Simulation summary

We ran r2SCAN+rVV10 on chromium ditelluride [P3m1, trigonal] and found that its V/N is 26 Å^3/atom. When NaCu6O8 [Fm-3m] is calculated with DFT (r2SCAN), the modulus of rigidity (G) is 44 GPa and the Young modulus is 121 GPa. When alpha-magnesium diphosphate [P21/c, monoclinic] is calculated with DFT (r2SCAN), the incompressibility is 119 GPa. We ran G0W0 from r2SCAN on N2ScY [R-3m, rhombohedral] and found that its computed G₀W₀ quasiparticle band gap is 1.02 eV.